Simulation summary

| Compound | Symmetry | Case | Theory | Result |
|---|---|---|---|---|
| GaAl4P5 | Imm2 | - | PBEsol+D3 | harmonic average of the effective mass of holes over crystal directions 0.320 m₀ |
| HfCoNiSi2 | I-4m2 | - | GGA-PBE | mean density of states in a window of roughly ±0.2 eV centred on E_F 0.750 states/eV per atom |
| BSbO4 | I41/amd | - | SevenNet-0 (machine-learned potential) | heat of formation -1.7 eV/atom |
| MgZn3O4 | Pm | Pm order with 42% unlike pairs | PET-OMat-S (machine-learned potential) | ΔE relative to the Pm ordered structure (38% unlike pairs) -0.545 meV atom⁻¹ |
| SnMgGe2N4 | Cm | -1.2% biaxial strain in the (001) plane | GGA-PBEsol | lattice parameter a 8.822 Å; unit-cell parameter b 5.509 Å; unit-cell parameter c 5.126 Å; mass per unit volume 5.452 g/cc; mean nearest-neighbor separation 1.903 Å; minimum distance from N to its nearest neighbors 1.813 Å |
| TiMo2ReS8 | P3m1 | - | r²SCAN+rVV10 | highest spin magnetic moment among all atomic sites 0.696 μB |
| W2Te3S | - | free-standing 2D crystal, -1.5% biaxial strain in its plane | HSE06 hybrid DFT | calculated minimum direct band gap 1.838 eV |
| Mn2TiSnO6 | R3 | on the lattice of Mn2ZrSnO6 | GGA-PBE | magnetic moment per atom 0.0 Bohr magnetons per atom |